Simulation summary

Calculations on A15 Cr$_{3}$Ge with BEEF-vdW yield a DOS within ~0.4 eV of E$_{F}$ of 0.802 states/eV per atom.